| formula | symmetry | system | theory | remark | result |
|---|---|---|---|---|---|
| hafnium titanium chromium nitride Hf3Ti2CrN6 | Pm, monoclinic | - | DFT (LDA) | doubtful: it includes the strain energy of another functional's geometry | formation energy per atom -1.9 eV/atom |
| ordered Ga0.625Al0.375N | Cm, monoclinic | +0.75% [001] uniaxial strain | DFT-PBEsol | - | effective mass of electrons 0.22 mₑ |
| InAgSn2O6 | I-42m | - | rSCAN | doubtful: it includes the strain energy of another functional's geometry | formation energy per atom -1.5 eV/atom |
| C3GeSi6 | R3m | - | GFN1-xTB (tight binding) | - | C44 53.93 GPa |